Simulation summary

compound  space group  system  method  remark  result
adatom of fluorine on the CoAl(110) surface terminated by a mixed aluminum–cobalt layer  -  weakest-bound of 7 F_ads per cell (10.3 nm⁻²), lowest-energy site, the rest coadsorbed  rev-vdW-DF2  magnetic, but relaxed without spin; metastable, as a structure with another adatom moved lies lower  F height above the topmost atoms of the clean surface 1.24 Å; F–Al nearest-neighbour distance 1.78 Å; F–Co nearest-neighbour distance 2.21 Å; d(F–F) to the nearest other atom of the adlayer 2.51 Å; atoms-in-molecules (AIM) charge of fluorine -0.79 e
4H-SiC  P63mc  Mg on Si's site next to P on Si's site, 4H polytype, charge +1, spin 1, on the quasi-cubic site of Si and the quasi-cubic site of Si, about C1 symmetry, nucleus: C with 3 Si at 1.83 to 1.84 Å and 1 Mg at 2.10 Å, 3.42 Å from the atom with the most spin  PBEsol on HSE06 geometries  -  A_iso(¹³C) 7.72 MHz; dipolar part of the ¹³C hyperfine interaction, (A∥ − A_iso)/2 7.71 MHz; spin density integrated over the atom's Voronoi cell 0.174 electrons
stack of MoSe2, WSe2 and WSe2 (bottom to top) in AbA BcB CbC stacking  -  stacking listed bottom to top, anions in uppercase, layers strained to a common in-plane lattice constant  optB86b-vdW  not checked against measurements; sensitive to the choice of valence shells  interlayer binding energy per unit area per interface 25.05 meV/Å²
bare anatase TiO2(001)  -  recoil ejection of O from the surface, 10.17 eV primary knock-on atom O, 0.01 Å deeper than the outermost atom, 2 O–Ti bonds to the slab, directed along the normal toward vacuum, 1.28 nm² cell, 0 K, one simulation  r2SCAN molecular dynamics  -  restoring force on the oxygen atom at t = 4.93 fs 3.38 eV/Å; restoring force on the oxygen atom at t = 10.32 fs 5.08 eV/Å; restoring force on the oxygen atom at t = 15.59 fs 4.93 eV/Å; restoring force on the oxygen atom at t = 23.34 fs 2.32 eV/Å; restoring force on the oxygen atom at t = 32.7 fs 1.72 eV/Å; restoring force on the oxygen atom at t = 43.88 fs 1.05 eV/Å
wurtzite gallium(III) nitride  -  Mg dopant on a Ga site paired with a Mn dopant on a Ga site (Mg_{Ga}–Mn_{Ga}), charge -1, spin 2, about Cs symmetry, nucleus: Ga with 4 N at 1.93 to 1.95 Å, 3.18 Å from the atom with the most spin, mean of 2 alike  HSE06  -  ⁶⁹Ga quadrupolar coupling constant C_Q -4.15 MHz; EFG asymmetry (V_xx − V_yy)/V_zz 0.30; spin density integrated over the atom's Voronoi cell 0.009 electrons; PAW-sphere s spin population of the atom 0.003 electrons; net p-electron spin within the atom's projector augmented-wave sphere 0.004 electrons; d-orbital spin population in the atom's PAW sphere 0.002 electrons
SiO2 on a 4H-SiC(11-20) substrate  -  Si atom (bonded to 2 O at 1.62 to 1.68 Å, 1 C at 1.94 Å and 1 Si at 2.43 Å; 1.3 Å from the defect's centre; 0.6 Å into the amorphous SiO2 from the interface) at an O vacancy (charge 0; 0.6 Å into the amorphous SiO2 from the interface) in a stack  HSE06 ΔSCF  atoms' shifts narrowly missed their lab check; one small model of the interface; the frozen core made Si's shifts 12% too large in test molecules  Si 2p core-level shift relative to the same atom in the defect-free structure -0.63 eV
diffusion of chlorine in bulk iridium  -  -  RPBE+D4  the same calculation in r2SCAN missed its lab check  sum of migration energy and any defect formation energy 4.20 eV
β-silicon nitride  -  Al dopant on a Si site paired with Si on the N site (Al_{Si}–Si_{N}), lowest-energy configuration for each charge state  HSE06  the pair may not be bound; not checked against measurements  ΔE^f (q = 0, hydrostatic, ΔV/V_0 = -1.5%) 458 meV; ΔE^f (q = 0, hydrostatic, ΔV/V_0 = +1.5%) -455 meV; E_form(ε_biax = -2%) − E_form(ε_biax = 0), (001) plane, q = 0 1361 meV; E_form(ε_biax = +2%) − E_form(ε_biax = 0), (001) plane, q = 0 -1462 meV; strain-induced shift in formation energy for the lowest-energy defect orientation, uniaxial stress along [100], -1% strain, q = 0 169 meV; strain-induced shift in formation energy for the lowest-energy defect orientation, uniaxial stress along [100], +1% strain, q = 0 -239 meV
amorphous In-Ga-Zn oxide (In:Ga:Zn = 2:1:2)  -  O atom (neighbours Zn at 1.95 Å (which has 4 O), Ga at 2.15 Å (5 O), In at 2.18 Å (6 O), In at 2.24 Å (6 O); 3.5 Å from the defect) at an O vacancy (charge 0; the missing O was bonded to 2 Ga and 1 Zn; nearest metals Ga at 1.3 Å, Zn at 1.9 Å, Ga at 2.7 Å, Zn at 2.8 Å and In at 3.4 Å), 1 eV broadening, energy scale calibrated to ZnO's measured peak  LAK with a full core hole on r2SCAN geometries  not checked against measurements; a learned potential made the glass; includes a lasting rearrangement of the glass  X-ray absorption cross-section σ at O K-edge peak 1 of 3 1.07 Mb; O K-edge XANES peak height (absolute cross section, 2nd of 3 peaks) 0.71 Mb; O K-edge XAS peak height (absolute cross section, 3rd of 3 peaks) 0.63 Mb
amorphous InGaZnO4 (cooled at 3 K/ps)  -  O atom (bonded to 1 In and 2 Ga; 2.60 Å from the defect) at an O vacancy with one H 2.3 Å away (charge -1; as H on metal; the missing O was bonded to 2 In and 1 Ga; the metals nearest to the vacant site are Ga at 1.4 Å, In at 1.8 Å, In at 2.2 Å, Ga at 3.3 Å and Zn at 3.5 Å)  LAK on r2SCAN geometries  such values missed their lab check; a learned potential made the glass; metals trap two of the electrons, and in HSE06 such forms are almost never as stable as charge +1  oxygen-17 quadrupolar coupling C_Q 4.18 MHz
H-covered diamond(111)  -  neutral N atom on C's site, A_cell = 0.88 nm²  rev-vdW-DF2//r2SCAN+rVV10  r2SCAN+rVV10 missed its lab check; a carrier lies partly on the slab's underside; a state is metallic, and so sensitive to the k-mesh; includes a rearrangement of the surface; may include the trapping of the dopant's carrier  segregation energy from the eighth atomic layer to the second atomic layer (negative if favourable) -0.11 eV; segregation energy from the eighth atomic layer to the third atomic layer (negative if favourable) -0.42 eV
rock salt AlN with Ca on 16.7% of the cation sites and Sn on 16.7% of the cation sites  -  stress-free, one quasi-random Al32Ca8Sn8N48 cell  HSE06 on r2SCAN+rVV10 geometries  this method missed its lab check  computed band-gap energy (counting any defect levels) 3.05 eV
Ru(Me-amd)2(CO)2 adsorbed on Ru(0001) precovered with 12.6 Si per nm²  -  1.59 nm² cell, Me-amd: N,N'-dimethylacetamidinate  optB88-vdW//rev-vdW-DF2  the same calculation in rev-vdW-DF2 missed its lab check on clean surfaces; the surface itself rearranges; an adsorbed state may be short-lived; the layer has a lower arrangement that the search missed; the search may have missed a lower arrangement of the layer; the clean surface was searched harder than the layer; it binds differently on the clean surface  adsorption energy penalty vs. the clean surface (positive = weaker binding) 3.48 eV
Ni-Al compound Ni2Al3  P-3m1  K dopant on an Al site (K_{Al}), most favorable crystallographically distinct site, rich conditions limited only by the pure elements or spontaneous vacancies, no other intermetallics or compounds included  RPBE on r2SCAN geometries  not checked against measurements  heat of solution of bulk potassium at the Ni-rich limit 4.19 eV; heat of solution of bulk potassium at the Al-rich limit 5.18 eV
amorphous oxide with a metal composition of In:Ga:Zn = 1:4:1  -  O atom (bonded to 3 Ga at 1.83 to 1.99 Å), sample 7, generated by quenching, no defect introduced  r2SCAN  such values missed their lab check; a learned potential made the glass  oxygen-17 quadrupolar coupling C_Q -4.79 MHz; electric-field-gradient (EFG) asymmetry η 0.79
hafnium replacing one titanium atom 2.8 Å below the C54 TiSi2(131) surface terminated by silicon and titanium  -  axis convention a < b < c  rev-vdW-DF2  -  Hf height above the topmost atoms of the clean surface -2.78 Å; Δr(Hf) relative to the lattice site 0.05 Å; Hf–Si nearest-neighbour distance 2.62 Å; Hf–Ti nearest-neighbour distance 3.10 Å; atoms-in-molecules (AIM) charge of hafnium 1.15 e; maximum host-atom displacement 0.12 Å
LiNbO3-type lithium tantalate  -  Ce dopant on a Li site (Ce_{Li})  DD-RSH-CAM  not checked against measurements  luminescence band width at 300 K for capture of a hole by the defect with charge +2 0.72 eV
amorphous HfO2 with a surface OH density of 6.7 nm⁻²  -  band of the Hf-Cl stretch of Cl bonded to Hf (mixed with the antisymmetric Hf-O stretch of OH bonded to two Hf; Hf-O stretch of OH bonded to two Hf; 2 modes per cell) at the reacting site before the step O-H* + O-HfCl3* → (O)2HfCl2* + HCl (earlier: HfCl4 binds at O-H and loses Cl as HCl), 1.2 nm² per periodic cell  PBEsol  one small patch, and a learned potential made the glass  bond length averaged over the stretching bonds 2.345 Å
a-In-Zn-O (cation ratio In:Zn = 1:2)  -  O atom (bonded to 2 In and 2 Zn; 2.61 Å from the defect) at an O vacancy holding one H (charge -1; as H on metal; the missing O was bonded to 3 In and 1 Zn; nearest metals In at 2.2 Å, In at 2.2 Å, Zn at 2.3 Å, In at 2.3 Å and In at 3.1 Å)  LAK on r2SCAN geometries  such values missed their lab check; a learned potential made the glass; it may ionize in a larger cell; metals trap two of the electrons, and in HSE06 such forms are almost never as stable as charge +1  oxygen-17 quadrupolar coupling C_Q 1.95 MHz
single Ni adatom at a close-packed step on vicinal Ta(110)  -  -  r2SCAN+rVV10  the program warned about an electronic state; the slab's magnetism may be an artefact  ΔE(terrace → step foot) -0.526 eV
ordered Hf0.5Zr0.5O2  Pc  Y dopant on a Zr site paired with H in an interstitial position (Y_{Zr}–H_{i}), polar orthorhombic phase, Hf and Zr in alternate (001) planes, charge -1, spin 1/2, about C1 symmetry, nucleus: Zr with 7 O at 2.11 to 2.28 Å and 1 H at 2.50 Å, with the most spin  DD-PBE0 on HSE06 geometries  hardly checked against measurements for such a metal; this charge is never the stable one; the orbital term is left out, and may be large; the isotropic part lacks core polarization  ⁹¹Zr anisotropic hyperfine coupling constant b (A∥ = a + 2b) -18.2 MHz
bare Cu(110)  -  ordered monolayer of the phosphonic acid C12H27O3P (R-PO(OH)2 → RPO3H* + ½ H2, R = dodecyl)  BEEF-vdW on rev-vdW-DF2 geometries  not checked against measurements; a thicker slab binds a little more weakly; a small difference, which magnifies errors  ΔE_rxn per additional molecule for a coverage change from 3.19 to 3.72 nm⁻² (exothermic if negative) -1.8 eV; ΔE_rxn per additional molecule for a coverage change from 3.72 to 4.46 nm⁻² (exothermic if negative) -1.9 eV
Te on S's site beside a vacancy of S in the same plane in free-standing monolayer 2H-WS2  -  -  rev-vdW-DF2  a lower bound, as the guest's own compounds aren't counted; not checked against measurements  E_form (neutral, W-rich, solid Te reservoir) 1.74 eV; E_form (neutral, S-rich, solid Te reservoir) 4.23 eV
RuOF4 + SiF2 → RuO(SiF3)F3 (insertion, gas phase)  -  -  transition-state theory with Eckart tunneling on ωB97M-V//ωB97X-D3(BJ) (ωB97X-V for some structures)  this method missed its lab check on rates; overstated, as the saddle lies below the reactants; may be far slower at low pressure  log10(k_∞/k_coll) at 100 °C -5.0; log10(k_∞/k_coll) at 200 °C -5.0; log10(k_∞/k_coll) at 300 °C -4.9; log10(k_∞/k_coll) at 400 °C -4.9